When InGaZnO4 (space group R3m) (uniaxial [11-20] strain of -4.5%, laterally clamped) is calculated with r2SCAN (remark: without LO-TO splitting), the highest Γ-point phonon frequency is 682 1/cm.
We ran PET-OMat-S (machine-learned potential) on monoclinic Ba2BiSbO6 (uniaxial [100] strain of +3%, laterally clamped) and found that its energy difference ΔE with respect to the unstrained lattice is 8.482 meV atom⁻¹ and its axial stress under uniaxial loading (tensile positive) is 5.386 GPa.
When AlSb (+2% equibiaxial strain in (111), other strain components zero) is calculated with HSEsol, the calculated Eg is 1.48 eV. Experimentally, unstrained AlSb (F-43m) has a band gap of 1.6 eV (300 K).
When Ta7Pt (space group I4/mmm) is calculated with PBEsol, the volume per atom is 17.2 Å³/atom.
We ran r2SCAN on Mg2SiGeP3Bi (space group P1) and found that its me* is 0.30 m0.
When Sc2InGaN4 (space group R3m) is calculated with r2SCAN+rVV10, the volume per atom is 11.1 Å³/atom.
When Mn3Pt2 (space group P4/mmm) is calculated with r2SCAN (remark: not the ground state; doubtful), the volume per atom is 15.1 Å³/atom.
We ran LDA on Rb2HI (space group P4/mmm) (remark: doubtful: the cell and its end members may not have kept one structure) and found that its ΔE_mix vs. Fm-3m RbI and Fm-3m RbH is 122.2 meV atom⁻¹.
When Rh3Ag2Sb (space group P-3m1) is calculated with SevenNet-l3i5 (machine-learned potential), the formation energy per atom is -0.04 eV atom⁻¹.
We ran evGW0@r2SCAN on Tl3H2F (space group I4/mmm) and found that its calculated Eg is 1.03 eV.
When Mo3Cu (space group Pm-3n) is calculated with HSE06, the formation energy per atom is 0.26 eV atom⁻¹.
When SrCaMg4Al2Sn2 (space group Amm2) is calculated with PBEsol, the volume per atom is 25.4 Å³/atom.